Simulation summary

At the LDA level, orthorhombic Mn2IrRh2PtAlGa (I212121) (remark: doubtful: it includes the strain energy of another functional's geometry) shows an enthalpy of mixing ΔH_mix from the P-4m2 end members Mn2IrRh2PtAl2 and Mn2IrRh2PtGa2 of -0.805 meV atom⁻¹.

According to N12, orthorhombic ordered Mn2IrRh2PtAl0.5Ga1.5 (Fmm2) (remark: doubtful: it includes the strain energy of another functional's geometry) has an enthalpy of mixing ΔH_mix from the P-4m2 end members Mn2IrRh2PtAl2 and Mn2IrRh2PtGa2 of -0.543 meV atom⁻¹.